Simulation summary

CsGaO2 [Cm]; r2SCAN; E_hull (compound itself excluded from the hull): 21 meV per atom
KBaHg2 [Fm-3m]; isotropic Eliashberg theory in PBEsol; superconducting transition temperature from isotropic Eliashberg theory: 2.0 K
NaBiS2 [Fd-3m]; r2SCAN+rVV10; calculated density: 5.25 g/cc; E_hull (compound itself excluded from the hull): -97 meV per atom; E_coh: 3.35 eV atom⁻¹
ZrNiSiH [P3m1]; r2SCAN; 300 K resistivity of 8-nm-wide square nanowires calculated with the r²SCAN functional: 57.6 micro-ohm cm